First-principles data

* KOsH2Cl8 in P-1: r2SCAN+rVV10 Os quadrupolar coupling magnitude 130 MHz, highest NQR transition frequency for Os 73.6 MHz
* monoclinic Rb3Ce2MgS6 in #12: hybrid DFT (HSE06) maximum absolute local magnetic moment on Ce (atomic-sphere integration) 0.99 μB
* yttrium gallium garnet (Y3Ga5O12), calculated at 300 K: DFT (r2SCAN) lattice heat conductivity 8.4 W/mK, κ_lat without phonon-isotope scattering 8.4 W/mK, phonon thermal conductivity κph in grains of size 100 nm 4.2 W/mK, lattice contribution to the thermal diffusivity 3.1 mm²/s, heat capacity at constant volume (Cv) 2.73 MJ/(m³ K), Cv-weighted anharmonic phonon linewidth as % of frequency 1.8; vs observed: thermal conductivity = 9 W/(m K) (garnet, single crystal, 300 K)
* orthorhombic AgTaS3 in #63, point defect V_Ta: hybrid DFT (HSE06) (remark: further charges may be stable) (1−/1+) transition level above the valence band 0.06 eV, (1−/1+) transition level below the conduction band 0.33 eV